ordered In₀.₃₇₅Ga₀.₆₂₅Se, sheet by PET-OMat-S+D3(BJ) (machine-learned potential) (remark: doubtful: the cell and its end members may not have kept one structure) => mixing energy relative to isostructural InSe and GaSe sheets 12.41 meV per atom
rock-salt lanthanum monoxide by AM05 => average DOS within approximately ±0.4 eV of the Fermi level 0.439 states/eV per atom